DFT results

rhombohedral Al$_{5}$GeP$_{4}$ (space group R3m), (11$\bar{2}$3) facet by PBEsol => surface energy per unit area 0.90 J/m²
monoclinic GeSiSe$_{3}$ (space group P2$_{1}$/c), (101) facet by r2SCAN+D4 => surface energy per unit area 0.21 J/m²
tetragonal Fe$_{2}$CoRhPd (space group I4mm), (001) facet by r2SCAN => surface energy per unit area 1.69 J/m²
tetragonal Sc$_{5}$Pd$_{4}$Pt$_{5}$ZnSn$_{4}$ (space group I$\bar{4}$), (120) facet by LDA => surface energy per unit area 1.41 J/m²
orthorhombic TaWSi$_{3}$P (space group Amm2), (010) facet by r2SCAN => surface energy per unit area 2.08 J/m²
tetragonal YTaO$_{4}$ (space group I4$_{1}$/amd), (100) facet by r2SCAN => surface energy per unit area 0.69 J/m²
DyOF (space group P4/nmm), (201) surface by r2SCAN => surface energy per unit area 1.01 J/m²
Sc5ZrN4 (space group P63/mmc), (0001) surface by r2SCAN+rVV10 => surface energy per unit area 1.97 J/m²
monoclinic CuZn$_{7}$Ta$_{16}$O$_{48}$ (space group C2/m), (110) facet by r2SCAN => surface energy per unit area 1.10 J/m²
monoclinic Zr$_{3}$Ru$_{2}$OsB$_{3}$ (space group P2/m), (301) facet by r2SCAN => surface energy per unit area 3.11 J/m²
monoclinic Ca$_{7}$Mg$_{16}$BeF$_{48}$ (space group Cm), (100) facet by r2SCAN => surface energy per unit area 0.67 J/m²
Rh2FeGa (space group Fm-3m), (111) surface by r2SCAN => surface energy per unit area 2.21 J/m²